[rSCAN] CsRbSiH6 (space group F-43m) (remark: doubtful: it includes the strain energy of another functional's geometry): excess enthalpy over a mechanical mixture of Fm-3m Cs2SiH6 and Fm-3m Rb2SiH6 = 5.513 meV atom⁻¹